DFT results

compound, symmetry, system, method, result
Sc3RhCu2, #164, -, DFT-r2SCAN, "hyperbolic bandwidth 0.00 eV; mean ε2 over 800–2500 nm (interband only, no Drude term) 23"
Sc3Rh2In3, #189, -, DFT-r2SCAN, R at λ = 450 nm 48 %; R at λ = 550 nm 52 %; R at λ = 633 nm 55 %; R at λ = 650 nm 58 %
La2RuAgGa, #11, -, DFT-r2SCAN, "hyperbolic bandwidth 0.00 eV; mean ε2 over 800–2500 nm (interband only, no Drude term) 41"
RbK2GdCr2O8, #5, gadolinium-155 Mössbauer spectra, DFT-r2SCAN, isomer shift δ at the Gd site referred to a source embedded in SmPd3 0.50 mm/s; Gd quadrupole coupling constant -0.83 mm/s; EFG Vzz (Gd) -1.89 ×10²¹ V/m²; Gd quadrupolar asymmetry parameter ηQ 0.89
C14H11ClN4O2S, #2, -, DFT-HSE06, calculated energy gap 2.95 eV
MgPdPtAl, F-43m, -, DFT-r2SCAN, Pd 4d PDOS at EF (states/eV/Pd atom) 0.26; Pt 5d PDOS at EF (states/eV/Pt atom) 0.29; Al 3p PDOS at EF (states/eV/Al atom) 0.46
NdPdCd2, #63, -, DFT-r2SCAN, "ε″ (interband, 0.5 eV) 57; ε″ (interband, 0.75 eV) 39; ε″ (interband, 1 eV) 34; ε″ (interband, 1.25 eV) 26; ε″ (interband, 1.5 eV) 21; ε″ (interband, 2 eV) 24"
K4NaCe3O8, #166, -, r2SCAN+U, Ce 5d PDOS at EF (states/eV/Ce atom) 0.009; Ce 4f PDOS at EF (states/eV/Ce atom) 3.58; O 2p PDOS at EF (states/eV/O atom) 0.006
Nb2PtN, #63, -, DFT-r2SCAN, volume-specific absorption cross-section σ_abs/V of a small sphere in H₂O (400–700 nm) 10 μm²/μm³; volume-specific absorption cross-section σ_abs/V of a small sphere in H₂O (700–1350 nm) 3.5 μm²/μm³
YNi2Sb2, #129, -, DFT-r2SCAN, average Bader volume per Y atom 16.6 Å^3; average Bader volume per Ni atom 15.4 Å^3; average Bader volume per Sb atom 24.3 Å^3
LiTl2InCl6, #225, -, r2SCAN+rVV10 shifted to the HSE06 gap, direct optical absorption onset E_onset at 10 μm⁻¹ 5.55 eV; α_dir(589 nm) 0.00 per μm; ideal PCE at 0.5 μm absorber thickness (direct transitions only) 0.0 %
Pt2PdGe, #69, -, DFT-r2SCAN, "ε″ (interband, 0.5 eV) 57; ε″ (interband, 0.75 eV) 43; ε″ (interband, 1 eV) 34; ε″ (interband, 1.25 eV) 35; ε″ (interband, 1.5 eV) 42; ε″ (interband, 2 eV) 33"